Calculated properties

Calculations on Mg7Mn5O12 [P3m1, no. 156] with r2SCAN+U yield a nearest neighbours (Mg–O) of 2.11 Å and a nearest neighbours (Mn–O) of 2.20 Å.
Calculations on KYGeSe4 [P21, no. 4] with r2SCAN+rVV10 yield a nearest neighbours (Ge–Se) of 2.32 Å, a nearest neighbours (Y–Se) of 2.91 Å and a nearest neighbours (K–Se) of 3.28 Å.
With r2SCAN, we obtain for Sc5Ga2Ge2 [Cmce] a nearest neighbours (Ga–Ga) of 2.53 Å, a nearest neighbours (Sc–Ge) of 2.80 Å and a nearest neighbours (Sc–Ga) of 2.85 Å.
Calculations on kappa-phase Hf9W4Fe with r2SCAN yield a nearest neighbours (Hf–Fe) of 2.56 Å, a nearest neighbours (W–W) of 2.69 Å and a nearest neighbours (Hf–W) of 2.90 Å.